Simulation summary

Calculations on Zn in bcc Mo (lattice diffusion) with RPBE (remark: the same calculation in r2SCAN missed its lab check) yield an energy of the substitutional Zn above the most stable state of Zn there of 0.00 eV and an energy of the pair of substitutional Zn and a vacancy on Mo sites above the most stable state of Zn there of 2.58 eV.